Calculations on Mo on a lattice site in Si-I (charge -1, spin 1/2, about D2d symmetry, nucleus: Si with 4 Si at 2.35 to 2.36 Å, 5.94 Å from the atom with the most spin, mean of 4 alike) with hybrid DFT (HSE06) yield a ∫(ρ↑ − ρ↓) dV over the atom's Voronoi cell of 0.002 electrons and a PAW-sphere p spin population of the atom of 0.001 electrons.